DFT results

NiIr3 (No. 139), (100)-oriented surface, 5.6 Å slab
functional: HSE06
theoretical bandgap energy: 0.0 eV

Au5Ag, (10-10) film, about 9 Å thick ({11-20} on the underlying hexagonal axes), with Ni for the outermost Au
functional: HSE06
theoretical bandgap energy: 0.0 eV

V2BaO6 (No. 12)
functional: PBEsol
theoretical bandgap energy: 2.9 eV

PbYbLi (No. 187)
functional: HSE06
theoretical bandgap energy: 0.0 eV

Ni5Rh4Cr4 (No. 87), (110)-oriented surface, 6.5 Å slab
functional: r²SCAN
theoretical bandgap energy: 0.0 eV

WNb (No. 129), (001)-oriented surface, 6.5 Å slab
functional: r²SCAN
theoretical bandgap energy: 0.0 eV

Mg2GeSi2O8 (No. 12), (001)-oriented surface, 15.2 Å slab
functional: optB88-vdW
theoretical bandgap energy: 2.4 eV

Sn2Sr3BaO8 (No. 8)
functional: PBE0
theoretical bandgap energy: 5.2 eV